DFT results

Cd2Cu9Ca (P4/mbm), after r2SCAN structural relaxation
functional: LAK
mean Fermi velocity: 7.28 ×10⁵ m/s

Rh4La3Ge4 (Immm), r2SCAN-relaxed structure, a < b < c
functional: HSE06
mean Fermi velocity: 4.68 ×10⁵ m/s

NiTa2Se7 (C2/m), r2SCAN-optimized geometry with lattice parameters b < a < c
functional: HSE06
remark: without dispersion, so weakly bound layers or chains may lie too far apart; its Fermi surface is small, so slight doping could change this greatly
mean Fermi velocity: 2.58 ×10⁵ m/s